formula, space group, system, theory, remark, result
Na2Li2TiO4, C2/m, -, LDA, -, volume 10.5 Å³ per atom
V4GeTe8, F-43m, -, LDA, -, density of states within about 0.4 eV of the Fermi level 0.660 states/eV per atom; spin polarisation near the Fermi level -8.85 %; largest spin moment on one atom 1.000 μB
TaTiMo2, C2/m, -, EAM (force field), without LO-TO splitting, highest zone-center phonon frequency 292 cm⁻¹
CaPb2SnTe4, P2/m, -, HSE06, -, formation energy -0.75 eV per atom
TaW2S2Se4, P3m1, -, r2SCAN+rVV10, -, density 8.428 g/cm³; mean distance to the nearest neighbour 2.503 Å; lattice constant a 3.347 Å; lattice constant c 18.86 Å; mean distance from the W site to its 6 nearest neighbours 2.518 Å
CuAu-ordered GaAlN2, -, -, HSE06, -, calculated smallest direct gap 4.178 eV
CaYPd4Mg2, P-6m2, -, HSE06, -, calculated band gap 0.00 eV
Al2PSb, Pmc21, -, r2SCAN, -, longest distance from P to its first shell of neighbours 2.422 Å
NiBi2, C2/m, at 1.5 GPa, r2SCAN, -, longest distance from Bi to its first shell of neighbours 2.888 Å; change in volume -3.087 %
TaMn2S6, C2/m, -, r2SCAN, -, density of states within about 0.4 eV of the Fermi level 0.433 states/eV per atom; spin polarisation near the Fermi level -22.75 %; largest spin moment on one atom 2.835 μB
In2GaBAs4, Pmm2, -, PBEsol, -, lowest optical phonon at the zone centre (negative if imaginary) 52.48 cm⁻¹
MgAgZn, I4mm, -, HISS, -, calculated band gap 0.00 eV